Simulation summary

According to HSE06-D3(BJ), the band of the Si-O stretch of OH bonded to Si (mixed with the motion of the slab's own bonds; 2 modes per cell) at the reacting site before the step O-HfBr3* + NH3 → O-HfBr2(NH2)* + HBr (earlier: HfBr4 binds at O-H and loses Br as HBr) on α-cristobalite SiO2(101) with 4.9 single silanols per nm² (1.6 nm² cell) (remark: not checked against measurements) has an infrared intensity (per cell, field normal to the surface) of 19 km/mol. According to HISS, W_Hf in polar orthorhombic HfO2 (Pca21, No. 29) (spin-polarized, total moment 1 μB at charge state +1 and 2 μB at charge state 0) has a mass-weighted displacement ΔQ between the charge states (+1/0) of 1.65 amu^½ Å and a largest displacement of an atom between the charge states (+1/0) of 0.10 Å.